Computed values

the Bethe-Salpeter equation (on r²SCAN's bands) run on PdGeS3 (space group C2/m) finished: BSE-calculated electron–hole binding energy of the lowest-lying spin-singlet exciton = 0.282 eV, energy spacing from the lowest singlet exciton (S1) to the first nondark one = 196 meV
the Bethe-Salpeter equation (on r²SCAN's bands) run on TlBa2F7 (space group P21/c) finished: BSE-calculated electron–hole binding energy of the lowest-lying spin-singlet exciton = 1.798 eV, singlet–triplet exchange splitting of the lowest exciton = 512.5 meV, lowest bright exciton oscillator strength for optimally polarised light = 0.3 per nm³, total oscillator strength per unit volume of the lowest-energy bright exciton = 0.11 per nm³, energy spacing from the lowest singlet exciton (S1) to the first nondark one = 5 meV, energy of the first bright exciton relative to the lowest singlet exciton = 309 meV
the Bethe-Salpeter equation (on r²SCAN's bands) run on NH4Al6(C3H6ON5)F20·H2O (space group P1), gap: G0W0 finished: BSE-calculated electron–hole binding energy of the lowest-lying spin-singlet exciton = 2.501 eV, energy of the first bright exciton relative to the lowest singlet exciton = 631 meV, energy spacing from the lowest singlet exciton (S1) to the first nondark one = 192 meV, total oscillator strength per unit volume of the lowest-energy bright exciton = 0.27 per nm³, lowest bright exciton oscillator strength for optimally polarised light = 0.8 per nm³, singlet–triplet exchange splitting of the lowest exciton = 1257.6 meV
the Bethe-Salpeter equation (on r²SCAN's bands) run on CsSc(SeO3)2 (space group Pnma) finished: BSE-calculated electron–hole binding energy of the lowest-lying spin-singlet exciton = 1.231 eV, lowest bright exciton oscillator strength for optimally polarised light = 2.6 per nm³, total oscillator strength per unit volume of the lowest-energy bright exciton = 0.86 per nm³, energy spacing from the lowest singlet exciton (S1) to the first nondark one = 0.000 meV, energy of the first bright exciton relative to the lowest singlet exciton = 58 meV
the Bethe-Salpeter equation (on r²SCAN's bands) run on Ra4Ba4PtHf7O24 (space group P-3m1) finished: BSE-calculated electron–hole binding energy of the lowest-lying spin-singlet exciton = 1.931 eV, energy spacing from the lowest singlet exciton (S1) to the first nondark one = 1535 meV, singlet–triplet exchange splitting of the lowest exciton = 381.5 meV
the Bethe-Salpeter equation (on r²SCAN's bands) run on SrO2 (strontium peroxide) (space group Pa-3), gap: G0W0 finished: BSE-calculated electron–hole binding energy of the lowest-lying spin-singlet exciton = 2.415 eV, energy of the first bright exciton relative to the lowest singlet exciton = 30 meV, energy spacing from the lowest singlet exciton (S1) to the first nondark one = 0.000 meV, total oscillator strength per unit volume of the lowest-energy bright exciton = 0.25 per nm³, lowest bright exciton oscillator strength for optimally polarised light = 0.3 per nm³, singlet–triplet exchange splitting of the lowest exciton = 1015.3 meV
the Bethe-Salpeter equation (on r²SCAN's bands) run on PbSiF6 (lead hexafluorosilicate) (space group R-3m) finished: BSE-calculated electron–hole binding energy of the lowest-lying spin-singlet exciton = 1.337 eV, energy of the first bright exciton relative to the lowest singlet exciton = 0.000 meV, energy spacing from the lowest singlet exciton (S1) to the first nondark one = 0.000 meV, total oscillator strength per unit volume of the lowest-energy bright exciton = 16.12 per nm³, lowest bright exciton oscillator strength for optimally polarised light = 24.2 per nm³, singlet–triplet exchange splitting of the lowest exciton = 1002.3 meV
the Bethe-Salpeter equation (on r²SCAN's bands) run on CsSbAs (space group Fmmm) finished: BSE-calculated electron–hole binding energy of the lowest-lying spin-singlet exciton = 0.661 eV, energy of the first bright exciton relative to the lowest singlet exciton = 117 meV, energy spacing from the lowest singlet exciton (S1) to the first nondark one = 117 meV, total oscillator strength per unit volume of the lowest-energy bright exciton = 0.77 per nm³, lowest bright exciton oscillator strength for optimally polarised light = 2.3 per nm³, singlet–triplet exchange splitting of the lowest exciton = 872.2 meV
the Bethe-Salpeter equation (on r²SCAN's bands) run on GeTe2Se2S6O18F6 (space group P-1) finished: BSE-calculated electron–hole binding energy of the lowest-lying spin-singlet exciton = 1.469 eV, singlet–triplet exchange splitting of the lowest exciton = 1566.8 meV, lowest bright exciton oscillator strength for optimally polarised light = 0.6 per nm³, total oscillator strength per unit volume of the lowest-energy bright exciton = 0.21 per nm³
the Bethe-Salpeter equation (on r²SCAN's bands) run on Zn5(NO3)2(OH)8·2H2O (space group C2/m) finished: BSE-calculated electron–hole binding energy of the lowest-lying spin-singlet exciton = 3.186 eV, energy spacing from the lowest singlet exciton (S1) to the first nondark one = 2396 meV, singlet–triplet exchange splitting of the lowest exciton = 394.0 meV
the Bethe-Salpeter equation (on r²SCAN's bands) run on Rb2ZnI4 (rubidium tetraiodozincate) (space group P21/m) finished: BSE-calculated electron–hole binding energy of the lowest-lying spin-singlet exciton = 0.849 eV, energy of the first bright exciton relative to the lowest singlet exciton = 0.000 meV, energy spacing from the lowest singlet exciton (S1) to the first nondark one = 0.000 meV, total oscillator strength per unit volume of the lowest-energy bright exciton = 0.61 per nm³, lowest bright exciton oscillator strength for optimally polarised light = 1.8 per nm³, singlet–triplet exchange splitting of the lowest exciton = 243.0 meV
the Bethe-Salpeter equation (on r²SCAN's bands) run on SrPbNdCoTi2O9 (space group P3c1) finished: BSE-calculated electron–hole binding energy of the lowest-lying spin-singlet exciton = 1.187 eV, singlet–triplet exchange splitting of the lowest exciton = 630.7 meV, energy spacing from the lowest singlet exciton (S1) to the first nondark one = 1082 meV